Calculated properties

At the GGA-PBEsol level, Ag1 Hf1 Zn1 [P-62m] shows a lattice constant a of 7.743 Å, a lattice constant c of 2.954 Å, a density of 11.42 g/cm³, a mean distance to the nearest neighbour of 2.774 Å and a shortest distance between two atoms of 2.732 Å.
According to HSE, Pb_Al in Al1 F5 H2 K2 O1 [Cmcm] (1 out of 4) has a lattice constant a of 9.933 Å, a lattice constant b of 8.194 Å, a lattice constant c of 7.794 Å, a mean distance from the doped site to its 6 nearest neighbours of 2.216 Å and a change in volume per atom of 8.962 %.
At the r²SCAN level, Ni7Al3 [C2/m] shows a lattice constant a of 12.78 Å, a lattice constant b of 3.641 Å and a lattice constant c of 4.959 Å.
According to GGA-PBEsol, Na substituting for Li in CsLi2BiBr6 [R-3] (1 in 6) has a lattice constant a of 6.980 Å, a lattice constant c of 25.88 Å, a mean distance from the doped site to its 6 nearest neighbours of 2.910 Å and a change in volume per atom of 1.730 %.
At the r²SCAN level, I_Te in H1 K2 Rb1 Te1 [P4/mmm] (1 out of 8) shows a lattice constant a of 5.428 Å, a lattice constant c of 5.567 Å, a mean distance from the doped site to its 12 nearest neighbours of 4.000 Å and a change in volume per atom of 1.938 %.
According to r²SCAN, As3 Ba2 Pd4 Zn1 [P-4m2] has a lattice constant a of 4.519 Å and a lattice constant c of 10.24 Å.
According to r²SCAN, Mg_In (site 4 of 5) in B1 In5 N3 P3 [P3m1] (20% Mg substitution) has a lattice constant a of 3.619 Å, a lattice constant c of 18.66 Å, a mean distance from the doped site to its 4 nearest neighbours of 2.137 Å and a change in volume per atom of -2.762 %.
At the GGA-PBEsol level, Co2Pt [I4/mmm] shows a lattice constant a of 2.630 Å, a lattice constant c of 10.52 Å, a density of 14.29 g/cm³, a mean distance to the nearest neighbour of 2.483 Å and a shortest distance between two atoms of 2.409 Å.
According to r²SCAN, Fe1 O6 Rb2 Se2 [R-3m] has a lattice constant a of 5.626 Å and a lattice constant c of 19.30 Å.
At the r2SCAN+D3(BJ) level, Br_Se (site 4 of 4) in Se8 Ta1 W3 [Imm2] (1 out of 16) shows a lattice constant a of 3.334 Å, a lattice constant b of 26.01 Å, a lattice constant c of 5.773 Å, a mean distance from the doped site to its 3 nearest neighbours of 2.612 Å and a change in volume per atom of 0.064 %.
At the r²SCAN level, As_Ge in Ge1 In1 O3 [P-31m] (1 out of 6) shows a lattice constant a of 5.351 Å, a lattice constant c of 6.059 Å, a mean distance from the doped site to its 3 nearest neighbours of 1.761 Å and a change in volume per atom of 2.538 %.
At the r2SCAN+D3(BJ) level, As substituting for Te (site 2 of 2) in Pt3Se4Te2 [R3] (1 in 8) shows a lattice constant a of 6.641 Å, a lattice constant c of 15.32 Å, a mean distance from the doped site to its 3 nearest neighbours of 2.508 Å and a change in volume per atom of -1.647 %.
At the HSE level, Hf substituting for La in LaAl3O6 [C2/c] (1 in 4) shows a lattice constant a of 10.63 Å, a lattice constant b of 8.927 Å, a lattice constant c of 6.125 Å, a mean distance from the doped site to its 8 nearest neighbours of 2.435 Å and a change in volume per atom of -2.063 %.
According to r²SCAN, Zn_In (site 2 of 3) in Al2 In3 N3 P2 [Cm] (1 out of 9) has a lattice constant a of 18.49 Å, a lattice constant b of 3.506 Å, a lattice constant c of 5.204 Å, a mean distance from the doped site to its 4 nearest neighbours of 2.196 Å and a change in volume per atom of -2.122 %.
At the r²SCAN level, Ge1 Si10 Sn1 [P3m1] shows a lattice constant a of 3.925 Å and a lattice constant c of 19.28 Å.
According to r²SCAN, Al3 Fe1 Sn2 Y3 [P-62m] has a lattice constant a of 7.228 Å and a lattice constant c of 4.285 Å.